Calculated properties

SiGe (space group P6₃/mmc)
functional: LDA
average vF: 11.91 10⁵ m/s
structural energy difference relative to the Imm2 form: 330.2 meV atom⁻¹